First-principles data

Crystal	Symmetry	System	Functional	Substitution energy [eV]
tetragonal BaPdSi3	I4mm, no. 107	Si-site Sn (Sn(Si)) (5-fold site), 1 out of 15	PET-OMat-S (machine-learned potential)	-0.09
tetragonal KTlTe2	I4/mcm, no. 140	Tl-site In (In(Tl)), 1 out of 8	BEEF-vdW	-0.79
orthorhombic Sr5Sn3	Fmmm, no. 69	Sn-site Si (Si(Sn)) (8-fold site), 1 out of 12	r2SCAN+D3(BJ)	1.31
CdZn5S2Se4	P1	As substituting for Se (site 2 of 4), 1 in 8	DFT (LDA)	2.00